Crystal; System; Functional; Remark; Result
α-cristobalite SiO2(101) with 4.9 single silanols per nm²; Ga atom (bonded to 3 N, and to O of the surface) of intact adsorbed Ga(NMe2)3, coverage 0.61 per nm²; HSE06 ΔSCF on r²SCAN+rVV10 geometries; "its lab check passed, but had no case like this; its calibration, in a metal, may not carry over; at best metastable, as a reacted form is lower"; core-level Ga 2p3/2 binding energy (from the vacuum level of the adsorbate-free surface, calibrated to one measured line) 1123.26 eV
a-InGaZnO₄ (6.9 OH/nm²); "surface Ga atom (bonded to 4 O; 1.6 Å below the adsorbate-free surface's top heavy atom) beside the adsorbed product of the step O-ZnEt* + H2O → O-Zn(OH)* + C2H6 (earlier: ZnEt2 binds at O-H and loses Et as C2H6), θ = 0.86 nm⁻²"; PBEsol ΔSCF on r²SCAN+rVV10 geometries; "its lab check passed, but had no case like this; one small patch, and a learned potential made the glass; the surface is metastable, as it has a lower form; its calibration, in a metal, may not carry over; the product may have lower forms"; core-level Ga 2p3/2 binding energy (from the vacuum level of the adsorbate-free surface, calibrated to one measured line) 1122.03 eV
fluorinated β-Ga2O3(010), with 2.9 terminal F and 8.7 bridging F per nm²; -; PBEsol ΔSCF on r²SCAN+rVV10 geometries; "its lab check passed, but had no case like this; the surface is metastable, as it has a lower form; its calibration, in a metal, may not carry over"; core-level Ga 2p3/2 binding energy (interior line, about 5 Å deep, from the vacuum level, calibrated to one measured line) 1124.34 eV
bare GaN(10-10); "surface Ga atom (bonded to 3 N, and to O of the adsorbate; 0.1 Å below the adsorbate-free surface's top heavy atom) beside reacted acetic acid (split into C2H3O2 (on Ga) and H (on N)), coverage 1.01 per nm²"; HSE06 ΔSCF on r²SCAN+rVV10 geometries; "its lab check passed, but had no case like this; its calibration, in a metal, may not carry over; other products may be lower"; core-level Ga 2p3/2 binding energy (from the vacuum level of the adsorbate-free surface, calibrated to one measured line) 1122.41 eV
GaAs(100)-(2×2), ending in As-S pairs; "surface Ga atom (bonded to 3 As and S; 1.5 Å below the surface's top heavy atom; one of 8 alike)"; r²SCAN ΔSCF on r²SCAN+rVV10 geometries; "its lab check passed, but had no case like this; its calibration, in a metal, may not carry over"; core-level Ga 2p3/2 binding energy (from the vacuum level, calibrated to one measured line) 1122.25 eV
O-terminated TiN(111) (1 ML of O on the sites of the next N layer, with H on one third of the O atoms); Ga atom (bonded to 3 C, and to O of the surface) of intact adsorbed GaMe3, θ = 1.08 nm⁻²; r²SCAN ΔSCF on r²SCAN+rVV10 geometries; "its lab check passed, but had no case like this; an idealized termination; its calibration, in a metal, may not carry over; the hole is probably overscreened in this small cell"; core-level Ga 2p3/2 binding energy (from the Fermi level, calibrated to one measured line) 1116.80 eV